Computed values

Within SevenNet-0 (machine-learned potential), ScZnCoGa (space group F-43m, No. 216) is found to have a mean atomic volume of 14.6 Å³ per atom.
Ag5Al3 (space group P4/mmm, No. 123) was studied in r2SCAN meta-GGA, where its mean atomic volume equals 16.3 Å³ per atom.
Within OFR2, MAX-phase Zr2InN ((0001) plane strained biaxially by +1.5%) is found to have a mean atomic volume of 17.5 Å³ per atom.
Within rev-vdW-DF2, ZrRuRhZn (space group Pmmm, No. 47) is found to have a mean atomic volume of 15.3 Å³ per atom.